Formula & System & Method & Remark & Result \\
\hline
the reaction CH3CH2I* → CH3CHI* + H* on Ru(0001) precovered with 4.9 I per nm² & 1.02 nm² cell & r2SCAN+rVV10//rev-vdW-DF2 & the same calculation in rev-vdW-DF2 missed its lab check on clean surfaces' barriers & activation barrier from the adsorbed reactant 1.02 eV; reverse activation barrier from the separately adsorbed products 0.67 eV \\
elementary step HCOOH* + * → HCOO* + H* on Ir(100) & - & rev-vdW-DF2 & this method missed its lab check & activation barrier from the adsorbed reactant 0.33 eV; energy of the transition state relative to the gas-phase reactant -0.52 eV \\
H2O* → OH* + H* on Mo(110) already carrying 5.3 × 10¹⁴ Cl adatoms/cm² & surface cell area 1.12 nm² & RPBE//rev-vdW-DF2 & - & activation barrier from the adsorbed reactant 0.90 eV; reverse activation barrier from the separately adsorbed products 1.76 eV; energy of the transition state less that on the clean surface, both relative to the gas 0.56 eV \\
reaction RhCp(CO)2* → Rh(cyclo[CCHCHCHCH])(CO)2* + H* on Rh(211) precovered with 7.9 NH per nm² & surface cell area 1.78 nm² & RPBE//rev-vdW-DF2 & an adsorbate's ring lies on the surface, and has nearly left its metal; the barrier may be too low, as DFT didn't follow the whole path; DFT didn't follow the whole path; the saddle is mainly another motion than the bond's breaking & activation barrier from the adsorbed reactant 0.61 eV \\